Simulation summary

Crystal; Space group; Case; Method; Remark; Result
In2GaTe3; I4/mmm; (100) surface, 8.6 Å film; MACE-MPA-0 (machine-learned potential); -; E_surf 0.1 J/m2
Sc2PdAu (110); P4/mmm, #123; film thickness 7.0 Å; r2SCAN; -; "avg. NN distance r_NN 2.785 Å; geometric slab thickness excluding atomic radii 4.712 Å; minimum atomic pair distance r_min 2.645 Å"
W2O3Br4; C2/m; -; r²SCAN+rVV10; -; atomic volume 23 A^3/atom
YAgAl4Ge2 (10-10); R-3m, #166; film thickness 6.1 Å; LDA; -; electron work function 4.1 eV
Sn3Ge3Si4; Cm; As substituting for Ge (next to 1 Ge, 1 Si and 2 Sn), 1 in 9; LDA; -; theoretical ε(lowest unoccupied) − ε(highest occupied) 0.000 eV
MgRuGa; -; (110) film, about 14 Å thick, with Sn for the outermost Ga; PBEsol; -; electron work function 4.4 eV
WCoPt2 (100); I4/mmm, #139; film thickness 7.5 Å; PBEsol; -; total magnetic moment per atom 0.3 μ_B/atom
Nb2GaC MAX phase; P63/mmc; (11-20) surface, 7.8 Å film; optPBE-vdW; -; electron work function 3.8 eV
Hf3Sn2S3Se7; P3m1, #156; Sb_{S} center (site 2 of 3), 1 out of 9; HSE06+D3(BJ); doubtful: it includes the strain energy of another functional's geometry; energy of substitution 3.7 eV
PtAg2 (100); P2/m, #10; film thickness 6.9 Å; r2SCAN; -; electron work function 4.8 eV
HfZrO4; I4_1md, #109; Cu_{i}⁰ center, 24-atom simulation cell; r²SCAN+D3(BJ); -; "net μ_spin per cell 1 μ_B; maximum spin magnetic moment on a single atom 0.130 μ_B"
Ti6CSb2 (101); Fm-3m, #225; film thickness 4.8 Å; BEEF-vdW; -; electronic density of states near the Fermi level (within about 0.2 eV) 1.323 states/eV per atom